Q: What does ωB97X-D3(BJ) give for gaseous As(tBu) (name: (tert-butyl)arsenic)?
A: The zero-point energy is 3.309 eV.

Task: estimate the ωB97X-D3(BJ) result for gaseous RuBr2(CO)2 (name: dibromodicarbonylruthenium).
Answer: zero-point energy 0.523 eV, lowest harmonic wavenumber 53 cm-1 and highest harmonic wavenumber 2204 cm-1

Task: estimate the ωB97X-D3(BJ) result for gaseous Zr(O)H⁺ (singlet, cation of: hydridooxozirconium).
Answer: zero-point energy 0.217 eV

Q: What does ωB97X-D3(BJ) give for gaseous ZrCl2(OH) (name: dichloro(hydroxo)zirconium)?
A: The zero-point energy is 0.400 eV, the lowest harmonic wavenumber is 65 cm-1 and the highest harmonic wavenumber is 3990 cm-1.

Task: estimate the ωB97X-D3(BJ) result for gaseous BiF⁻ (doublet, anion of: bismuth monofluoride).
Answer: zero-point energy 0.027 eV and harmonic wavenumber 443 cm-1

Q: What does ωB97X-D3(BJ) give for gaseous MoO2Me (name: methyldioxomolybdenum)?
A: The zero-point energy is 1.118 eV, the lowest harmonic wavenumber is 92 cm-1 and the highest harmonic wavenumber is 3186 cm-1.

Task: estimate the ωB97X-D3(BJ) result for gaseous Mo(cod)(CO)4⁻ (doublet, anion of: tetracarbonyl(1,5-cyclooctadiene)molybdenum).
Answer: zero-point energy 5.836 eV

Q: What does ωB97X-D3(BJ) give for gaseous i-C3F7OCH3 (name: heptafluoroisopropyl methyl ether)?
A: The zero-point energy is 2.265 eV.